Calculated properties

LiRb2S6Sc3 in #164 / r²SCAN+rVV10 / volume 21.8 Å³/atom
BaCO3 in #189 / DD-r²SCANH with spin-orbit coupling / calculated band gap 7.12 eV
As2S2Te in #127 / r²SCAN+rVV10 / density 4.72 g/cm³ / energy above competing phases 111 meV/atom / cohesive energy 2.98 eV/atom / states at Fermi level 0.25 per eV per atom
Bi2TaO5 in P21/c / r²SCAN+rVV10 / volume 15.1 Å³/atom
GaAlS3 in Cc / r²SCANh / calculated least direct gap 3.43 eV / calculated band gap with spin-orbit coupling 3.43 eV / density 2.93 g/cm³ / energy above competing phases 10 meV/atom
Li2NiMn2AlO8 in C2/m / DFT (r2SCAN) / largest atomic moment 2.52 μB / magnetisation 0.00 T / lead of parallel spins over the best other order -2 meV per magnetic atom
BaMnN3Ta in #70 / DFT (r2SCAN) / magnetic moment 0.00 μB/atom
AlBBeMnO6 in #14 / hybrid DFT (HSE06) / calculated band gap 3.15 eV